Calculated properties

1. V$_4$GaSn (P4/mmm): r²SCAN maximum local spin magnetic moment μ$_{spin}$ within a sphere 1.57 μB
2. Co$_2$Rh$_9$Ir (P4/mmm): r²SCAN maximum local spin magnetic moment μ$_{spin}$ within a sphere 2.23 μB
3. L21 Fe$_2$CrAl: r²SCAN maximum local spin magnetic moment μ$_{spin}$ within a sphere 2.40 μB
4. CrThS3 (Pnma): r²SCAN maximum local spin magnetic moment μ$_{spin}$ within a sphere 3.26 μB, energy difference E$_{non}$-AM − E$_{AM}$ between the most stable non-altermagnetic and altermagnetic orders -3.0 meV per magnetic atom